pristine W(110), reaction WCl5 → WCl4* + Cl* at a full inhibitor layer of acetylacetone (enol) (bound by Hacac → C5H7O2* + ½ H2; 2.7 per nm²), less one molecule per cell,, at a gas pressure of 10 Pa, in a 1.48 nm² simulation cell | transition-state theory on optB88-vdW//r²SCAN+rVV10 (remark: not checked against measurements; with estimated vibrations) | Arrhenius activation energy of the reaction from the adsorbed state (400 °C): 0.32 eV | log10 of the rate constant of the reaction from the adsorbed state in s⁻¹ (400 °C): 10.8 | log10 of the reverse rate constant in s⁻¹ (400 °C): 12.9 | log10 of the forward rate per site in s⁻¹, ignoring the reverse reaction (400 °C): 4.0
a-HfO$_{2}$ with a surface OH coverage of 6.7 per nm², reaction [C4H9S]* + HfCp2Me2 → Me* + [C4H9S]Hf(C5H5)2Me (HfCp2Me2 = bis(cyclopentadienyl)dimethylhafnium) at a full inhibitor layer of butanethiol (bound by BuSH + OH* → C4H9S* + H2O; 3.3 per nm²), at a gas pressure of 10 Pa, in a 1.19 nm² simulation cell | transition-state theory on r²SCAN+rVV10 (remark: not checked against measurements; an unconfirmed saddle; one patch of a glass that a learned potential made; with estimated vibrations) | Arrhenius activation energy of the reaction from the adsorbed state (250 °C): 1.26 eV | log10 of the prefactor of the reaction from the adsorbed state in s⁻¹ (250 °C): 11.2 | log10 of the rate constant of the reaction from the adsorbed state in s⁻¹ (250 °C): -1.0 | log10 of the reverse rate constant in s⁻¹ (250 °C): 10.5 | log10 of the reaction probability per collision (250 °C): -13.0
pristine Ru(0001), reaction Ru(tmm)(CO)3 → Ru(tmm)(CO)2* + CO* (Ru(tmm)(CO)3 = tricarbonyl(trimethylenemethane)ruthenium) at a full inhibitor layer of ethanethiol (bound by EtSH → C2H5S* + ½ H2; 6.3 per nm²), less one molecule per cell,, at a gas pressure of 10 Pa, in a 1.57 nm² simulation cell | transition-state theory on rev-vdW-DF2//r²SCAN+rVV10 (remark: not checked against measurements; from a constrained structure, not a true saddle; the inhibitors move aside, over an unknown barrier; the top may be a constrained point on the way into the layer; with estimated vibrations) | Arrhenius activation energy of the reaction from the adsorbed state (250 °C): 2.07 eV | log10 of the rate constant of the reaction from the adsorbed state in s⁻¹ (250 °C): -7.1 | log10 of the forward rate per site in s⁻¹, ignoring the reverse reaction (250 °C): -17.9
TiN(100) (clean surface), reaction RuO4 → RuO3* + O* at a full inhibitor layer of butanethiol (bound by BuSH → C4H9S* + ½ H2; 5.6 per nm²), less one molecule per cell,, at a gas pressure of 10 Pa, in a 1.78 nm² simulation cell | transition-state theory on optB88-vdW//r²SCAN+rVV10 (remark: not checked against measurements; from a constrained structure, not a true saddle; its electronic state is in doubt; the adsorbed precursor is ionized, so this holds only at about one per cell; the inhibitors move aside, over an unknown barrier; the reference layer relaxed to a lower form; the top may be a constrained point on the way into the layer; with estimated vibrations) | Arrhenius activation energy of the reaction from the adsorbed state (250 °C): 0.55 eV | log10 of the rate constant of the reaction from the adsorbed state in s⁻¹ (250 °C): 6.8
amorphous SiO2 with 4.1 OH per nm², reaction [CHO2]* + HfCl4 → Cl* + [CHO2]HfCl3 at a full inhibitor layer of HCOOH (bound by HCOOH + OH* → CHO2* + H2O; 4.1 per nm²), 1.45 nm² cell, gas at 10 Pa | transition-state theory on ωB97M-V//r²SCAN+rVV10 (remark: not checked against measurements; from a constrained structure, not a true saddle; one patch of a glass that a learned potential made; the slab has a lower form; with estimated vibrations) | Arrhenius activation energy of the reaction from the adsorbed state (250 °C): 1.38 eV | log10 of the rate constant of the reaction from the adsorbed state in s⁻¹ (250 °C): -0.2 | log10 of the reverse rate constant in s⁻¹ (250 °C): 4.7 | log10 of the reaction probability per collision (250 °C): -4.7
a-Al$_{2}$O$_{3}$ with a surface OH coverage of 7.2 per nm², reaction OH* + iPrOH → OiPr* + H2O (iPrOH = isopropanol), at a gas pressure of 10 Pa, in a 1.11 nm² simulation cell | transition-state theory on HSE06-D3(BJ)//r²SCAN+rVV10 (remark: r2SCAN+rVV10 missed its lab check on sticking probabilities; one patch of a glass that a learned potential made; the slab has a lower form) | Arrhenius activation energy of the reaction from the adsorbed state (250 °C): 0.91 eV | log10 of the rate constant of the reaction from the adsorbed state in s⁻¹ (250 °C): 3.5 | log10 of the reverse rate constant in s⁻¹ (250 °C): 7.5 | log10 of the reaction probability per collision (250 °C): -3.5
amorphous Si$_{3}$N$_{4}$ with 4.3 NH$_{2}$ and 4.3 NH per 100 Å² of surface, reaction N-H* + HfCp2Me2 → N-Hf(C5H5)2Me* + CH4 (HfCp2Me2 = bis(cyclopentadienyl)dimethylhafnium) at a full inhibitor layer of acetic acid (bound by AcOH + NH2* → C2H3O2* + NH3; 4.3 per nm²), less one molecule per cell,, at a gas pressure of 10 Pa, in a 1.16 nm² simulation cell | transition-state theory on ωB97M-V//r²SCAN+rVV10 (remark: not checked against measurements; its edge-sharing tetrahedra may be unusually reactive; one patch of a glass that a learned potential made; the slab has a lower form; with estimated vibrations) | Arrhenius activation energy of the reaction from the adsorbed state (250 °C): 1.58 eV | log10 of the rate constant of the reaction from the adsorbed state in s⁻¹ (250 °C): -4.7 | log10 of the reverse rate constant in s⁻¹ (250 °C): -11.0 | log10 of the rate constant of desorption of the gaseous product in s⁻¹ (250 °C): 12.9 | log10 of the reaction probability per collision (250 °C): -13.4
a-TiO$_{2}$ with a surface OH coverage of 4.1 per nm², reaction O-H* + Hf(NMe2)4 → O-Hf(NMe2)3* + HNMe2 (Hf(NMe2)4 = tetrakis(dimethylamido)hafnium) at a full inhibitor layer of butanethiol (bound by BuSH + OH* → C4H9S* + H2O; 2.7 per nm²), less one molecule per cell,, at a gas pressure of 10 Pa, in a 1.46 nm² simulation cell | transition-state theory on r²SCAN+rVV10 (remark: not checked against measurements; from a constrained structure, not a true saddle; one patch of a glass that a learned potential made; the true top may be higher; with estimated vibrations) | Arrhenius activation energy of the reaction from the adsorbed state (250 °C): 0.43 eV | log10 of the prefactor of the reaction from the adsorbed state in s⁻¹ (250 °C): 13.1 | log10 of the rate constant of the reaction from the adsorbed state in s⁻¹ (250 °C): 9.0 | log10 of the reverse rate constant in s⁻¹ (250 °C): 4.1 | log10 of the reaction probability per collision (250 °C): 0.0
hydroxylated monoclinic ZrO$_{2}$(-111) facet bearing 4.5 bridging OH groups per square nanometer, reaction [C4H10O3P]H* + HfCl4 → [C4H10O3P]HfCl3* + HCl at a full inhibitor layer of butylphosphonic acid (bound by BuPO3H2 + OH* → PC4H10O3* + H2O; 4.5 per nm²), less one molecule per cell,, at a gas pressure of 10 Pa, in a 1.33 nm² simulation cell | transition-state theory on ωB97M-V//r²SCAN+rVV10 (remark: not checked against measurements; an unconfirmed saddle; the reference layer relaxed to a lower form; with estimated vibrations) | Arrhenius activation energy of the reaction from the adsorbed state (250 °C): 0.55 eV | log10 of the rate constant of the reaction from the adsorbed state in s⁻¹ (250 °C): 6.9 | log10 of the reaction probability per collision (250 °C): -5.7
bare Mo(110), reaction hexyne → C6H9* + H* (by C-H scission; hexyne = 3-hexyne), 1.12 nm² cell, gas at 10 Pa | transition-state theory on rev-vdW-DF2//r²SCAN+rVV10 (remark: this method missed its lab check on sticking probabilities) | Arrhenius activation energy of the reaction from the adsorbed state (250 °C): 0.37 eV | log10 of the rate constant of the reaction from the adsorbed state in s⁻¹ (250 °C): 9.6 | log10 of the reverse rate constant in s⁻¹ (250 °C): 8.0 | log10 of the reaction probability per collision (250 °C): 0.0
W native oxide, modeled as a-WO$_{3}$ with 4.1 OH/nm², reaction O-H* + MoOCl4 → O-MoOCl3* + HCl, at a gas pressure of 10 Pa, in a 1.46 nm² simulation cell | transition-state theory on ωB97M-V//r²SCAN+rVV10 (remark: r2SCAN+rVV10 missed its lab check on sticking probabilities; a lower path may exist; one patch of a glass that a learned potential made; the saddle may be that of another motion) | Arrhenius activation energy of the reaction from the adsorbed state (250 °C): 0.89 eV | log10 of the rate constant of the reaction from the adsorbed state in s⁻¹ (250 °C): 4.6 | log10 of the reverse rate constant in s⁻¹ (250 °C): 7.4 | log10 of the reaction probability per collision (250 °C): -3.6
NiAl(110) (clean surface), reaction Hf(NMe2)4 → C8H23HfN4* + H* (by C-H scission; Hf(NMe2)4 = tetrakis(dimethylamido)hafnium) at a full inhibitor layer of aniline (bound by aniline → C6H6N* + ½ H2; 4.3 per nm²), at a gas pressure of 10 Pa, in a 0.92 nm² simulation cell | transition-state theory on optB88-vdW//r²SCAN+rVV10 (remark: not checked against measurements; a higher saddle may lie on the way; an unconfirmed saddle; the inhibitors move aside, over an unknown barrier; with estimated vibrations) | Arrhenius activation energy of the reaction from the adsorbed state (250 °C): 3.04 eV | log10 of the rate constant of the reaction from the adsorbed state in s⁻¹ (250 °C): -20.6 | log10 of the reverse rate constant in s⁻¹ (250 °C): -6.5 | log10 of the reaction probability per collision (250 °C): -31.1